Calculated properties

Compound & Symmetry & Case & Functional & Remark & Result \\
\hline
Bi2In2Te5 & P-3m1 & Sn substitutional on In, 1 in 8 & r2SCAN+rVV10 & doubtful & average DOS within approximately ±0.4 eV of the Fermi level 0.325 states/eV per atom \\
Cd3S2Te & Cm & neutral S vacancy (site 1 of 4), 36-atom cell, from the pure elements & DFT-HSE06 & - & energy of formation 3.08 eV \\
Cu4IrHf & F-43m & Ta substitutional on Hf, 1 in 4 & DFT-r2SCAN & - & unit-cell edge length a 6.770 Å; average distance from the impurity site to the 16 nearest atoms 2.816 Å; relative change in volume per atom -0.980 % \\
Ti2Cr2CuTe8 & Imm2 & - & AM05 & doubtful: it includes the strain energy of another functional's geometry & energy of mixing ΔE_mix (reference states: Ti4CuTe8 and Cr4CuTe8, both in space group F-43m) 3.820 meV per atom \\
TlAgI2 (101) & I4/mcm & 11.1 Å film & DFT-r2SCAN & - & ionization potential (IP) 5.97 eV \\
NbFeO4 & C2/m & N substitutional on O (site 2 of 4), 1 in 24 & r2SCAN+rVV10 & not the ground state; doubtful: it includes the strain energy of another functional's geometry & substitution energy E_sub 4.44 eV \\
alpha-B & R-3m & (10-11) surface, 12.0 Å film & WC & doubtful: it includes the strain energy of another functional's geometry & surface energy σ 2.55 J m-2 \\
In3P2Sb (110) & Cmc2_1 & 8.4 Å film & DFT-r2SCAN & - & ionization potential (IP) 5.35 eV \\
Co2HfBSi & I4mm & - & r2SCAN+rVV10 & - & volume 11.4 Å3/atom \\
CaPdRhGe2 & I-4m2 & neutral Rh vacancy, 25-atom cell & DFT-HSE06 & - & average DOS within approximately ±0.4 eV of the Fermi level 0.371 states/eV per atom \\
Ti4ZrHf3As4 & Amm2 & - & DFT-HSE06 & - & computed E_gap 0.00 eV \\
Ni5Si & - & thin film exposing the (010) face, about 11 Å thick, with Co for the outermost Ni & DFT (LDA) & - & average DOS within approximately ±0.2 eV of the Fermi level 1.380 states/eV per atom; spin polarization near the Fermi level -51.23 %; largest local magnetic moment (spin contribution) 1.464 μB \\